Computed values

Formula	Case	Theory	Remark	Molecular ΔE_ads (negative for binding) [eV]
amorphous Si3N4 with 4.3 NH2 and 4.3 NH per nm²	tricarbonyl(trimethylenemethane)ruthenium adsorbed on a full inhibitor layer of butanoic acid (bound by nPrCOOH + NH2* → C4H7O2* + NH3; 4.3 per nm²), less one molecule per cell,, 1.16 nm² cell	optB88-vdW//r²SCAN+rVV10	not checked against measurements; one patch of a glass that a learned potential made; the slab has a lower form	-0.77
amorphous Al2O3 with 7.2 OH per nm²	tricarbonyl(cycloheptatriene)molybdenum adsorbed on a full inhibitor layer of acetic acid (bound by AcOH + OH* → C2H3O2* + H2O; 5.4 per nm²), less one molecule per cell,, 1.11 nm² cell	ωB97M-V//r²SCAN+rVV10	not checked against measurements; one patch of a glass that a learned potential made; the reference layer relaxed to a lower form; the slab has a lower form	-0.97
amorphous SiO2 with a methylated surface, used as a model of SiOCH, having 2.8 Si-CH3 and 1.4 OH per square nanometer	tricarbonyl(2,3-dimethylbutadiene)ruthenium adsorbed on a full inhibitor layer of (dimethylamino)trimethylsilane (bound by SiMe3(NMe2) + H* → SiC3H9* + C2H7N; 0.7 per nm²), 1.45 nm² surface unit cell	ωB97M-V//r²SCAN+rVV10	not checked against measurements; one patch of a glass that a learned potential made; the slab may have a lower form	-0.68
bare (110) face of tungsten	trichloro(cyclopentadienyl)hafnium adsorbed, 1.13 nm² surface unit cell	r²SCAN+rVV10	the adsorbed molecule has a nearly broken bond	-3.29